{"formula": "Tl3BiTe", "sg": "P21/m", "xc": "r²SCAN", "magnetic moment per atom [Bohr magnetons per atom]": 0.00}
{"formula": "Al2BeSiN4", "sg": "Pc, no. 7", "xc": "HSE06+D3", "magnetic moment per atom [Bohr magnetons per atom]": 0.00}